DFT results

According to r2SCAN meta-GGA, AlFeMn₂ (Imm2) has an incompressibility of 105 GPa. At the r2SCAN meta-GGA level, Ga₂Ir₃La (P6/mmm) shows an incompressibility of 183 GPa.